MoF2 adsorbed on Mo(111) by r2SCAN+rVV10//rev-vdW-DF2 (remark: the same calculation in rev-vdW-DF2 missed its lab check) => E_f [reference phases: Mo(s), HF(g), H2(g)] -3.53 eV
gaseous Rh(OAc)⁻, anion of: (acetato)rhodium by ωB97M-V//ωB97X-D3(BJ) (remark: a ground state's spin is unsure) => ground-state spin multiplicity (2S + 1) 4
beta-Si3N4, carbon atom occupying a silicon lattice site adjacent to the nitrogen vacancy (C_Si–V_N), charge -1, on the N site with 3 Si at 1.73 to 1.74 Å, atom: N with 1 C at 1.55 Å and 2 Si at 1.72 to 1.73 Å, 1.6 Å from the defect by DFT (r2SCAN) (remark: the vacancy's electrons may be shared out unevenly) => N Bader charge q (ground state) -1.91 e, change in N Bader charge relative to the perfect crystal 0.40 e
wurtzite AlN, boron atom occupying an aluminum lattice site adjacent to interstitial hydrogen (B_Al–H_i), charge -1, atom: N with 1 B at 1.63 Å and 3 Al at 1.90 to 1.92 Å, 1.6 Å from the defect by r2SCAN ΔSCF (remark: such values missed their lab check) => binding-energy shift of the N 1s photoemission peak from its position in the defect-free material -0.28 eV, initial-state term of ΔEB(N 1s) (defective minus perfect crystal) -0.20 eV, screening contribution to the N 1s binding-energy shift with respect to the pristine crystal -0.08 eV
bare (0001) surface of α-Al2O3, N atom (bonded to H and 2 Si, and to Al of the surface) of intact adsorbed SiMe3(NHSiMe3), θ = 0.73 nm⁻² by r2SCAN ΔSCF on r2SCAN+rVV10 geometries (remark: not checked against measurements) => core-level N 1s binding-energy shift (relative to N bonded to H and 2 Si in gaseous SiMe3(NHSiMe3)) 1.27 eV, initial-state part of the N 1s shift (relative to N bonded to H and 2 Si in gaseous SiMe3(NHSiMe3)) 2.27 eV, final-state (screening) part of the N 1s shift (relative to N bonded to H and 2 Si in gaseous SiMe3(NHSiMe3)) -1.00 eV
pair of neutral Nb atoms in vacuum, lowest unrestricted SCF solution located by scalar-relativistic r2SCAN => ⟨S²⟩ at 0.3 Å 0.00, ⟨S²⟩ at 0.35 Å 2.01, ⟨S²⟩ at 0.4 Å 2.00, ⟨S²⟩ at 0.45 Å 0.65, ⟨S²⟩ at 0.5 Å 0.61, ⟨S²⟩ at 0.6 Å 0.00
tetragonal TiAl3 (I4/mmm, no. 139), B trapped at a vacancy of Ti, B coordinated by 5 Al and 3 Ti, host Al displaced from the lattice sites by PBEsol on rescaled r2SCAN geometries (remark: not checked against measurements; a site further from the vacancy may bind it more) => binding energy of interstitial boron to the vacancy excluding ZPE (positive for attraction) 0.22 eV, trapping energy of interstitial boron at the vacancy (positive if trapping is favourable, including r2SCAN zero-point energy) 0.28 eV
thermally activated (plasma-free) ALD of WSi2 on tetragonal WSi2(112) with Si termination, half-cycles in the order WOCl4, SiH2Cl2, doses: 10 Pa for 2 s then 100 Pa for 10 s, with 5 s purges by a mean-field microkinetic model on RPBE//rev-vdW-DF2 (worse than guessing on published processes) (remark: this model missed its lab check; some by-products' volatility is assumed; saturation is unsure, as dense layers rebuild the surface; no growth of WSi2, with solid SiO2 favoured; that may be false, as this functional puts deposition too far uphill; not yet steady) => net growth per cycle (GPC) of Si at 300 °C -0.053 atoms/nm², net growth per cycle (GPC) of W at 300 °C 0.018 atoms/nm²
H2 coadsorbed with EtCp on Rh(111) (EtCp preadsorbed at 2.5 nm⁻²), lateral cell area: 1.57 nm² by optB88-vdW//rev-vdW-DF2 (remark: the same calculation in rev-vdW-DF2 missed its lab check on clean surfaces; an adsorbed state may be short-lived; it may split as it lands; the clean surface's cell may differ in width; it binds differently on the clean surface) => adsorption energy relative to that on the clean surface (positive = destabilized) 0.32 eV
gas-phase reaction BiH2(nPr) → BiH + C3H8 by ωB97M-V//PBE0-D3(BJ) (remark: not checked against measurements; the products need a change of spin) => single-step barrier height in enthalpy at 298 K 147.8 kJ mol⁻¹, ΔG‡ (298 K, 1 bar), one step 146 kJ mol⁻¹, ΔG‡ (500 K, 1 bar), one step 146 kJ mol⁻¹, ΔG‡ (700 K, 1 bar), one step 145 kJ mol⁻¹
dissociative electron ionisation of an isolated NbO(NH2)3 molecule into NbO(NH2)2⁺, neutral NH2 and 2 outgoing electrons by CCSD(T)//ωB97X-D3(BJ) (remark: not checked against measurements; some of this molecule's thresholds have a large triples correction; a structure keeps a stray imaginary mode) => Eth (thermochemical, 0 K) 11.03 eV
beta-Ga2O3, oxygen interstitial adjacent to an oxygen interstitial (O_i–O_i), charge +1, spin 1/2, about C1 symmetry, nucleus: Ga with 4 O at 1.79 to 2.03 Å, 2.41 Å from the atom with the most spin by hybrid DFT (HSE06) (remark: this charge is never the stable one; the isotropic part lacks core polarization) => ⁶⁹Ga isotropic hyperfine coupling -8.66 MHz, axial hyperfine coupling constant b of ⁶⁹Ga (with A∥ = a + 2b) 1.19 MHz
tetragonal BaTiO3, arsenic atom occupying a titanium lattice site (As_Ti), μi = μi(pure element) for every species by r2SCAN with HSE06 band edges (remark: the perfect host is probably unstable at 0 K; not checked against measurements) => formation energy (EF = Eg/2) 6.11 eV, thermodynamically stable charge state at EF = E_VBM + Eg/2 1 e
the reaction SiH3SiH2* → SiH3* + SiH2* on Si-terminated hexagonal MoSi2(10-11) by RPBE//rev-vdW-DF2 (remark: a bond is so stretched that an adsorbate may be little more than its pieces; further bonds break past the saddle) => Ea from the adsorbed reactant 0.13 eV
clean (100) face of TiN versus amorphous Si3N4 carrying 4.3 NH2 and 4.3 NH groups per square nanometer, initial uptake of tricarbonyl(1,3-cyclohexadiene)ruthenium after the inhibitor butanal (100 Pa; a layer with a one-molecule gap in each cell wherever it stays), under 10 Pa of precursor by transition-state theory on optB88-vdW//r2SCAN+rVV10 (no better than guessing on published processes) (remark: r2SCAN+rVV10 missed its lab check on sticking probabilities; first steps on ideal surfaces, not a film's selectivity; one patch of a glass that a learned potential made; the limits are for a further step that takes 1 s or no time; the slab has a lower form; this approach missed its lab check on selectivity; uptake on TiN(100) is rough) => lower-bound log₁₀ uptake-rate ratio, TiN(100)/Si3N4, at 150 °C -9.1, lower-bound log₁₀ uptake-rate ratio, TiN(100)/Si3N4, at 250 °C -7.6, upper limit of the common logarithm of the ratio of the uptake rate on the (100) surface of TiN to that on Si3N4 at 150 °C -7.4, upper limit of the common logarithm of the ratio of the uptake rate on the (100) surface of TiN to that on Si3N4 at 250 °C -6.4
the reaction Ru(cyclo[C(CHCH3)CHCHCHCHCH])(CH2CHCHCH2)* → Ru(CH2CHCHCH2)* + cyclo[C(CHCH3)CHCHCHCHCH]* on Ru(10-11) by harmonic transition-state theory on rev-vdW-DF2 (remark: this method missed its lab check on barriers; no saddle, and the path may rise further) => log10 of the site-normalized backward rate constant in s⁻¹ at unit coverages, 300 °C 8.3
polar Pca2₁ ZrO2 containing Sr on 3.12% of cation sites together with compensating O-site vacancies on 1.56% of O sites, unstressed, a single quasi-random Zr31SrO63 supercell, uniform P reversal in which polar and spacer layers trade places by HSE06 on r2SCAN+rVV10 geometries (remark: not checked against measurements) => ΔEsw (switching barrier) 41.7 meV per formula unit
SiHCl3 on the bare iridium (111) surface, molecular adsorption, coverage 0.98 nm⁻² by r2SCAN+rVV10 (remark: partly dissociated, with a bond stretched by over 18%; at best metastable, as a reacted form is lower in r2SCAN+rVV10) => length of the shortest adsorbate-to-surface Cl-Ir bond 2.42 Å, length of the shortest adsorbate-to-surface Si-Ir bond 2.30 Å, largest-magnitude change in Si-Cl bond length on adsorption (signed) 0.397 Å, largest-magnitude change in Si-H bond length on adsorption (signed) 0.009 Å
the reaction CH3C(C)CH* → CH3CCH* + C* on Al/Sc-terminated Al3Sc(111) by harmonic transition-state theory on optB88-vdW//rev-vdW-DF2 (remark: the same calculation in rev-vdW-DF2 missed its lab check on barriers) => log10(k1/s⁻¹), forward step, T = 200 °C -1.4, log10(k1/s⁻¹), forward step, T = 300 °C 1.1, log10(k1/s⁻¹), forward step, T = 400 °C 2.8
W(110) clean surface, reaction Br* + H* → HBr (ligand's removal by adsorbed hydrogen; following HBr → Br* + H*), lateral cell area of 1.13 nm² by rev-vdW-DF2//r2SCAN+rVV10 (remark: not checked against measurements) => net reaction energy to the desorbed, separated products 2.91 eV
Ni(CH3N(CH3)CH2C(CH3)O) adsorbed on Ni/Si-terminated NiSi(010) (axes b < a < c) by rev-vdW-DF2 (remark: this method missed its lab check) => formation energy E_f with respect to solid nickel and gaseous CH4, H2O, NH3 and H2 2.29 eV
lone silver atom on a free-standing one-layer 1H-TaS2 membrane with one missing S atom in the top face, at the highest point of the minimum-energy path through the sheet by rev-vdW-DF2 => deformation energy of the sheet 4.35 eV
CaSi2 (R-3m), Si vacancy by DFT (r2SCAN) (remark: not checked against measurements; a lower path may exist) => migration volume along c 0.5 Å³, modulus of the saddle-point imaginary phonon frequency for c-axis migration 6.9 THz
gaseous Ru(CO)4(CNMe), name: tetracarbonyl(methyl isocyanide)ruthenium by ωB97M-V//ωB97X-D3(BJ) => Ru 4d weight in the hole orbital created by vertical ionization 50 %, C 2p weight in the hole orbital created by vertical ionization 21 %, O 2p weight in the hole orbital created by vertical ionization 14 %, C 2s weight in the hole orbital created by vertical ionization 9 %, fraction of the orbital vacated by vertical ionization not spanned by the occupied free-atom shells 4 %, root-mean-square radius of the orbital emptied on vertical ionisation 1.8 Å
bare Cu2O(111), ordered monolayer of the alcohol C8H18O (R-OH → RO* + H*, R = octyl, H* on a surface anion), 3.23 molecules per nm², 1 per cell by r2SCAN+rVV10 on rev-vdW-DF2 geometries (remark: this kind of calculation missed its lab check; such changes were mostly too negative; a non-stoichiometric surface may be more stable; protons moved, so the layer isn't quite the equation's product; includes a rearrangement of the surface) => work function shift ΔΦ on coating (vacuum-level step, excluding band bending) -1.95 eV
Ga single atom on pristine 1T-phase HfSe2 monolayer, free-standing by rev-vdW-DF2 on r2SCAN+rVV10 geometries (remark: not checked against measurements; may not be converged) => permeation barrier across the sheet, referenced to the landing site 3.27 eV
bare Si(100), with buckled dimers (p(2×2)), O atom (in C5MoO5; bonded to C; O-C 1.15 Å; one of 3 alike) of reacted Mo(CO)6 (split into C5MoO5 (on Si) and CO (on Si)), coverage 0.85 per nm² by PBEsol ΔSCF on r2SCAN+rVV10 geometries (remark: its lab check passed, but had no case like this; other products may be lower) => O 1s XPS binding energy referred to the vacuum level of the surface before adsorption and calibrated to a single measured peak 538.24 eV
gaseous Ti(SiH3)Cl3, name: trichloro(silyl)titanium by r2SCAN-D4//ωB97X-D3(BJ) (remark: not checked against measurements) => vertical ionization potential 9.38 eV, adiabatic ionisation potential (AIP) for forming the rearranged cation 7.98 eV, EA_v 1.83 eV, EA_adiab 2.43 eV, anion vertical electron detachment energy (VEDE) 2.72 eV
Al2O3 on the cation-terminated (001) face of In0.5Ga0.5As, O atom (bonded to 3 Al at 1.74 to 1.87 Å; 5.4 Å into the amorphous Al2O3 from the interface) in a stack by hybrid DFT (HSE06) (remark: one small model of the interface; the alloy is an ordered stand-in) => q_O (IAO, ground state) -0.90 e
OH adsorbed on the TiSi2 (131) facet terminated by silicon and titanium (C54 structure, a axis shortest, c axis longest) by rev-vdW-DF2 (remark: this method missed its lab check) => formation energy relative to H2O(g) and H2(g) -1.52 eV
4H-SiC, molybdenum atom occupying a carbon lattice site (Mo_C), 4H, C h-site, q = 0, off-site relaxed Mo, akin to an interstitial plus adjacent vacancy, n_def = 1 × 10^20 cm^-3, directional average by HSE06 (partly with r2SCAN force constants) + T-matrix and Boltzmann transport (remark: the same calculation in r2SCAN missed its lab check; from a small supercell, whose images affect the defect strongly) => relative reduction in κph (300 K) 69 %, extra thermal resistivity at T = 300 K 4.8 m K/kW
electron-attachment-induced fragmentation of vapor-phase BFI2 into BFI⁻ and neutral I by B2GP-PLYP-D3(BJ)//ωB97X-D3(BJ) (remark: not checked against measurements) => Eth (thermochemical, 0 K) 1.48 eV